Simulation summary

1. adsorbed cyclic CH2CH2CH2CHCH on the NiSi(111) surface exposing both Ni and Si: rev-vdW-DF2 ZPE change on adsorption 0.05 eV, adsorbate net charge from Bader charge analysis -1.15 e, adsorption-induced work function shift Δφ for a surface area of 1.16 nm² per adsorbate -0.47 eV, maximum harmonic vibrational wavenumber of the adsorbate 2990 cm-1
2. MoOBr4 on tetragonal MoSi2(112) with Si termination: rev-vdW-DF2 (remark: the surface itself rearranges; some starts fell apart, so it may be short-lived) ZPE change on adsorption 0 eV, adsorbate net charge from Bader charge analysis -1.97 e, adsorption-induced work function shift Δφ for a surface area of 1.24 nm² per adsorbate 0.88 eV, maximum harmonic vibrational wavenumber of the adsorbate 625 cm-1
3. EtCpH(ads) on Ru(0001), EtCpH: 1-ethylcyclopentadiene: rev-vdW-DF2 ZPE change on adsorption -0.05 eV, adsorbate net charge from Bader charge analysis -0.35 e, adsorption-induced work function shift Δφ for a surface area of 1.02 nm² per adsorbate -1.16 eV, maximum harmonic vibrational wavenumber of the adsorbate 3070 cm-1
4. AlH2(hfac)/Rh(111), hfac: hexafluoroacetylacetonate: rev-vdW-DF2 (remark: some starts fell apart, so it may be short-lived) ZPE change on adsorption -0.03 eV, adsorbate net charge from Bader charge analysis -0.02 e, adsorption-induced work function shift Δφ for a surface area of 1.57 nm² per adsorbate 0.04 eV, maximum harmonic vibrational wavenumber of the adsorbate 3053 cm-1
5. CH3F* on Si-terminated Mo3Si(110): rev-vdW-DF2 ZPE change on adsorption 0.03 eV, adsorbate net charge from Bader charge analysis -0.04 e, adsorption-induced work function shift Δφ for a surface area of 1.35 nm² per adsorbate -0.41 eV, maximum harmonic vibrational wavenumber of the adsorbate 3063 cm-1
6. HN(CH3)2* on Si-terminated NbSi2(10-12): rev-vdW-DF2 ZPE change on adsorption 0.08 eV, adsorbate net charge from Bader charge analysis 0.02 e, adsorption-induced work function shift Δφ for a surface area of 1.53 nm² per adsorbate -0.90 eV, maximum harmonic vibrational wavenumber of the adsorbate 3299 cm-1
7. SiHCl3 adsorbed on the Cu (111) facet: rev-vdW-DF2 ZPE change on adsorption 0.01 eV, adsorbate net charge from Bader charge analysis -0.03 e, adsorption-induced work function shift Δφ for a surface area of 0.9 nm² per adsorbate -0.64 eV, maximum harmonic vibrational wavenumber of the adsorbate 2232 cm-1
8. CH2CO adsorbed on the Ir (111) facet: rev-vdW-DF2 ZPE change on adsorption 0.1 eV, adsorbate net charge from Bader charge analysis -0.45 e, adsorption-induced work function shift Δφ for a surface area of 1.03 nm² per adsorbate -0.24 eV, maximum harmonic vibrational wavenumber of the adsorbate 3077 cm-1
9. Al(CH3)2I adsorbed on the Mo (111) facet: rev-vdW-DF2 (remark: some starts fell apart, so it may be short-lived) ZPE change on adsorption -0.02 eV, adsorbate net charge from Bader charge analysis -0.31 e, adsorption-induced work function shift Δφ for a surface area of 1.2 nm² per adsorbate -0.18 eV, maximum harmonic vibrational wavenumber of the adsorbate 2978 cm-1
10. Ni(CH2CHCH2)2/NiAl(110) with mixed Al/Ni termination: rev-vdW-DF2 ZPE change on adsorption -0.04 eV, adsorbate net charge from Bader charge analysis -1.30 e, adsorption-induced work function shift Δφ for a surface area of 0.94 nm² per adsorbate -0.74 eV, maximum harmonic vibrational wavenumber of the adsorbate 3120 cm-1
11. CH2NH* on Si-terminated NiSi2(111): rev-vdW-DF2 ZPE change on adsorption 0.06 eV, adsorbate net charge from Bader charge analysis -1.23 e, adsorption-induced work function shift Δφ for a surface area of 1.15 nm² per adsorbate -0.33 eV, maximum harmonic vibrational wavenumber of the adsorbate 3435 cm-1
12. Al(CH3)2Cl adsorbed on Al-terminated Al3Ta(110): rev-vdW-DF2 ZPE change on adsorption 0.01 eV, adsorbate net charge from Bader charge analysis -0.85 e, adsorption-induced work function shift Δφ for a surface area of 1.4 nm² per adsorbate 0.08 eV, maximum harmonic vibrational wavenumber of the adsorbate 3001 cm-1